Calculated properties

Crystal; System; Method; Remark; Result
otherwise H-covered Si(110); band of the Si-H stretch of SiH2 bonded to Cl and Ge (2 modes per cell) at the reacting site before the step SiH2Cl* → SiH* + HCl(g) (at two bonded surface atoms (Ge-SiH2Cl and Ge-H)), 1.3 nm² cell; r2SCAN+rVV10; "not checked against measurements; this method's intensities are noisy on Si and Ge, and weak ones by twofold or more"; infrared intensity (per cell, field normal to the surface) 4.4 km/mol
AlN(101̄0) with 1 ML OH atop surface Al and 1 ML H atop surface N (one per site); band of the bend of NH bonded to three Al (10 modes per cell), computational cell 0.9 nm² in area; DFT-PBEsol; "not checked against measurements; rough, from few k-points"; infrared intensity (per cell, summed over both in-plane directions) 2700 km/mol
(101)-oriented alpha-cristobalite SiO₂ with 4.9 surface NH₂ sites per nm²; "band of the rock of CH3 bonded to Si (mixed with the antisymmetric Si-C stretch of CH3 bonded to Si; the 3rd highest in wavenumber of 3 such; 2 modes per cell) at the reacting site after the step N-H* + SiMe3(NMe2) → N-SiMe3* + HNMe2, computational cell 1.6 nm² in area"; DFT-PBEsol; "not checked against measurements; one of several forms of this termination; the product may have lower forms; rough, from few k-points"; infrared intensity (per cell, summed over both in-plane directions) 100 km/mol
(2×1)-reconstructed Si₀.₅Ge₀.₅(100) surface with each dimer atom capped by a single H; band of the bend of GeH bonded to two Ge and Si (2 modes per cell) at the reacting site after the step Si-H* + Hf(NMe2)4 → Si-Hf(NMe2)3* + HNMe2, computational cell 1.2 nm² in area; rev-vdW-DF2; "not checked against measurements; one random arrangement of the alloy; the product may have lower forms"; infrared intensity (per cell, field normal to the surface) 0.2 km/mol